First-principles data

Ga1 S3 Sc3 Se3 (space group R3, No. 146)
functional: MACE-MPA-0 (machine-learned potential)
G$_{H}$: 26.66 GPa
aggregate Young's modulus Y (VRH): 70.58 GPa
stiffness matrix element C11: 103.1 GPa
stiffness matrix element C12: 50.77 GPa
stiffness matrix element C13: 46.37 GPa
stiffness matrix element C33: 107.6 GPa

Nd2Ni4AlSi3 (space group P-4m2)
functional: PBEsol+SOC
magnetization M: 0.65 μB per atom

Cu2Bi2TiO4SeS (space group Cmcm)
functional: GGA-PBEsol
atomic volume: 14.4 Å^3/atom

Bi1 Co1 Zr3 (space group P2$_{1}$/m, No. 11)
functional: PET-OMat-S (machine-learned potential)
atomic volume: 21.6 Å^3/atom

Co4 Ta5 W1 (space group P4/mmm, No. 123), under 3 GPa pressure
functional: HISS
theoretical energy band gap: 0.00 eV

RbZnInCl6 (space group P312), on the lattice of CsZnInCl6
functional: GGA-PBEsol
average nearest-neighbor distance: 2.573 Å
average Rb-site bond length (6 nearest neighbors): 3.397 Å

B6 Nb5 (space group Cmmm, No. 65), (100) plane strained biaxially by -0.8%
functional: mBEEF
near-Fermi-level density of states (DOS, window half-width ≈ 0.4 eV): 0.267 states/eV per atom

Al3 Mo2 (space group I4/mmm, No. 139), (001) plane strained biaxially by -1.2%
functional: PET-MAD-S 1.6 (machine-learned potential)
strain energy: 3.713 meV/atom
average in-plane normal stress (+ tensile, − compressive): -3.225 GPa